DFT results

compound; space group; theory; remark; magnetization M [μB per atom]
NbZrTe4; C2/m; r2SCAN+D4; the magnetic order is undecided; 0.1
Pd7B3; P63mc; r2SCAN+rVV10; -; 0.0
Nb8Ti8LuSb7O48; P1; r2SCANh; -; 0.0
chalcopyrite GaCuTe2; I-42d; r2SCAN+rVV10; -; 0.0